DFT results

Task: estimate the r²SCAN result for the (0 1 2) surface of MgSi (space group P2_1/m, no. 11).
Answer: electron work function 4.20 eV

Q: What does r²SCAN give for the (1 1 0) surface of NdSr3O4 (space group Pm-3m, no. 221)?
A: The electron work function is 2.30 eV.

Task: estimate the r²SCAN result for the (331) surface of fluorite-type PtGa2 (space group Fm-3m).
Answer: electron work function 4.58 eV

Task: estimate the r2SCAN+rVV10 result for the (1 0 0) surface of SnSb2 (space group Cmmm, no. 65).
Answer: electron work function 4.63 eV

Task: estimate the r²SCAN result for the (02-21) surface of NiFe2 (space group P-3m1, no. 164).
Answer: electron work function 4.21 eV

Task: estimate the r²SCAN result for the (102) surface of V2MoSi (space group P42/mmc).
Answer: electron work function 4.43 eV

Task: estimate the r²SCAN result for the (11-23) surface of Ni3C (space group R-3c) (no spin).
Answer: electron work function 5.09 eV

Q: What does r²SCAN give for the (0 0 1) surface of ZrSc2 (space group Cmcm, no. 63)?
A: The electron work function is 3.81 eV.

Task: estimate the r2SCAN+rVV10 result for the (10-10) surface of MgBa3Te2S3 (space group P6_3/mcm, no. 193).
Answer: electron work function 3.95 eV

Task: estimate the r²SCAN result for the (0 2 1) surface of RuTcY (space group Cmcm, no. 63).
Answer: electron work function 3.17 eV

Q: What does GGA-PBEsol give for the (1 0 1) surface of FeSb2 (space group Pnnm, no. 58) (no spin)?
A: The electron work function is 4.60 eV.

Task: estimate the r²SCAN result for the (11-20) surface of GaPt (space group P6_3/mmc, no. 194).
Answer: electron work function 4.57 eV